r2SCAN+rVV10 gives TiO2-terminated BaTiO3(001) with a Pb(111) overlayer (remark: this method failed a lab check: a work of adhesion's change between two substrates) a work of separation of 0.63 J/m², a work of adhesion (at most twice the metal's surface energy) of 0.63 J/m² and a contact angle of 70 degrees. r2SCAN+rVV10 gives a Cu2CdSiSe4(010)/hexagonal CdS(10-10) stack a work of separation of 0.80 J/m², a shortest distance across of 2.25 Å and an interface dipole of -0.39 eV. r2SCAN with HSE06 band edges predicts that a crystalline Cr gate on a-HfO2, with 7 O/nm² at the interface (remark: a learned potential made the glass; doubtful) has a hole barrier of 3.41 eV. DFT (r2SCAN) gives a NbSi3 gate on a-ZrO2 (remark: a learned potential made the glass; this method failed a lab check: effective work function on HfO₂) an effective work function of 3.904 eV. r2SCAN+rVV10 with HSE06 band edges gives P63/mmc Ti2AlN(0001) on P-3m1 CaZn2P2(0001) (remark: this method failed a lab check: a barrier's change between two metals on one substrate) an electron barrier of 0.57 eV and a hole barrier of 0.93 eV. r2SCAN+rVV10 gives a K(110)/MnPt(110) stack a work of separation of 1.10 J/m², a shortest distance across of 3.08 Å and a contact potential of -2.13 eV. r2SCAN+rVV10 gives a W5Si3(110)/trigonal SiO2(01-11) stack a shortest distance across of 1.85 Å. Experiment gives Pt on AlN a Schottky barrier for electrons of 0.9 eV (film, 293 K, apparent barrier, ideality factor 5.5, inhomogeneous interface, 2 nm GaN cap, Si-doped, I-V). r2SCAN+rVV10 with HSE06 band edges gives Pt(111) on AlN(11−20) (wurtzite structure) an electron barrier of 3.44 eV. DFT (r2SCAN) predicts that a Cr3Ta gate on a-HfO2 (remark: a learned potential made the glass) has a work function of the parted electrode of 3.952 eV and a unrelaxed work of separation of 3.278 J/m². r2SCAN with HSE06 band edges predicts that Re2P on 4H-SiC(000-1) (remark: this method failed its lab check) has an electron barrier of 1.62 eV and a hole barrier of 1.52 eV. HSE06 + SOC predicts that Al0.8125Ga0.1875As0.875P0.125/InAlAs (In fraction 0.0625) (substrate: GaAs(001)) has an electron barrier from the first layer into the second of -0.035 eV, a hole barrier from the first layer into the second of -0.010 eV, a computed first layer's gap of 1.968 eV and a computed second layer's gap of 1.923 eV. r2SCAN with HSE06 band edges gives PtCoO2 in contact with diamond(001) (remark: this method failed its lab check) an electron barrier of 3.20 eV and a hole barrier of 2.09 eV. r2SCAN+rVV10 predicts that the Ti(11-20)/1L MoSi2N4 junction has a unrelaxed work of separation of 0.731 J/m², a spacing of 2.426 Å, a work function of the contact of 3.326 eV and a change of vacuum level on adding the sheet of 0.074 eV. r2SCAN with HSE06 band edges predicts that ScPt in contact with 4H-SiC(0001) (remark: this method failed its lab check) has an electron barrier of 1.32 eV and a hole barrier of 1.82 eV. hybrid DFT (HSE06) predicts that CoSi2(001)/Si(001) contact with a half-monolayer Co interface layer and Y dopant on the interfacial Co site (1.69×10¹⁴ per cm²) (remark: another sort of site lies lower; a lone dopant may differ; an idealized interface; the same calculation in r2SCAN failed its lab check) has an electron barrier of 0.17 eV and a hole barrier of 0.99 eV. r2SCAN+rVV10 predicts that a SrF2(110)/rhombohedral BaTiO3(11-20) stack has a work of separation of 0.89 J/m², a shortest distance across of 2.40 Å and an interface dipole of -1.40 eV. r2SCAN+rVV10 predicts that a rhombohedral LaAlO3(01-12)/Ni(100) stack (remark: this method missed its lab check) has an electronic permittivity of the film along the normal of 4.43. r2SCAN+rVV10 gives a CuS2(100)/InP(100) stack a shortest distance across of 2.18 Å and an interface dipole of -0.60 eV. r2SCAN+rVV10 gives a SnO(001)/MgS(100) stack a work of separation of 0.55 J/m², a shortest distance across of 3.08 Å and an interface dipole of -0.45 eV. r2SCAN+rVV10 with HSE06 band edges predicts that P4/nmm ThOTe(001) on Pm-3m BaSnO3(100) has a valence offset (film less substrate) of 0.46 eV and a conduction offset (film less substrate) of -1.58 eV. r2SCAN+rVV10 gives a Pd(100)/WO3(001) stack (remark: this method failed a lab check: work of separation) a work of separation of 0.83 J/m². DFT (r2SCAN) gives V2B3 in contact with diamond(110) an interface energy of 4.29 J/m². dielectric-dependent PBE0 predicts that the a-Si0.9Hf0.1O2/1L MoTe2 interface (remark: a learned potential made the glass; this method failed its lab check) has a computed insulator gap of 9.132 eV. a dielectric-dependent hybrid + SOC gives KTa0.75Nb0.25O3/PbZr0.5Ti0.5O3 (substrate: NdScO3(001)) (remark: this method failed a lab check: barrier for electrons) an electron barrier from the first layer into the second of 0.611 eV. r2SCAN+rVV10 with HSE06 band edges gives a bilayer with MoSe2 on top of GeSe an electron barrier from the lower sheet into the upper of -0.602 eV. r2SCAN+rVV10 with HSE06 band edges predicts that the Sr2Ge(100)/ScAlN2(010) [wurtzite (10-10)] interface has a valence offset (film less substrate) of 2.24 eV and a conduction offset (film less substrate) of -1.18 eV. dielectric-dependent PBE0 predicts that the a-Zr0.6Si0.4O1.45N0.36/4H-SiC interface (remark: a learned potential made the glass) has a computed insulator gap of 5.406 eV. r2SCAN+rVV10 predicts that P63/mmc AuSn(0001) on R-3m CaUO4(01-12) has a shortest distance across of 2.09 Å and an interface dipole of -0.16 eV. r2SCAN+rVV10 predicts that Si2N2O(110) with a Cu(111) overlayer (remark: this method failed its lab check) has a work of separation of 1.64 J/m², a work of adhesion (at most twice the metal's surface energy) of 1.64 J/m² and a contact angle of 97 degrees. r2SCAN+rVV10 with HSE06 band edges predicts that RuAl(100) on a CdTe(100) substrate (remark: this method failed a lab check: a barrier's change between two metals on one substrate) has an electron barrier of -0.10 eV and a hole barrier of 1.39 eV. r2SCAN+rVV10 predicts that P63/mmc MoTe2(0001) on Fm-3m PbSe(100) has a work of separation of 0.40 J/m², a shortest distance across of 3.76 Å and an interface dipole of 0.03 eV. r2SCAN+rVV10 predicts that a cubic GaN(110)/Sb2S3(100) stack has a work of separation of 0.53 J/m², a shortest distance across of 2.23 Å and an interface dipole of 0.28 eV.